H2GaCl5 (space group P1) by RS-DDH -> calculated VBM–CBM gap 7.99 eV
Ni3Pd3Fe2 (space group Pmmm), -3% (001) biaxial strain, out-of-plane dimension fixed by HISS -> calculated VBM–CBM gap 0.00 eV
ZnSc2S (space group Cmcm) by PBEsol -> calculated VBM–CBM gap 0.00 eV
Ga2NiTa (space group P4/mmm) by MS2 -> calculated VBM–CBM gap 0.00 eV
Sn3Nb2S10 (space group C2/m), shear strain of +1.5% between the [010] and [100] directions by r2SCAN+D3(BJ) (remark: doubtful: the cells may differ in a second way, such as a distortion that only some of them made, so their differences needn't come from the stated change) -> calculated VBM–CBM gap 0.45 eV
Co2Pd3Pt4 (space group C2/m) by optPBE-vdW -> calculated VBM–CBM gap 0.00 eV
C2HgN2Se2 (space group P21/c) by HSE06+D3(BJ) -> calculated VBM–CBM gap 3.15 eV
MnTiTe4 (space group P-3m1) by vdW-DF-C09 -> calculated VBM–CBM gap 0.00 eV
UWB4 (space group Cmmm), +3% biaxial strain in the (001) plane by HSE06 -> calculated VBM–CBM gap 0.00 eV
TaZr3Sb2As2 (space group P-6m2) by HSE06 -> calculated VBM–CBM gap 0.00 eV
ordered GaTeCl0.5Br0.5 (space group P1), atomic ordering with P1 symmetry by r2SCAN+D4 -> calculated VBM–CBM gap 1.47 eV
stibnite Sb2S3 (space group Pnma), +0.75% biaxial strain in the (100) plane by rev-vdW-DF2 -> calculated VBM–CBM gap 1.22 eV [experiment: unstrained Sb2S3 (Pnma): band gap 1.7 eV (0 K)]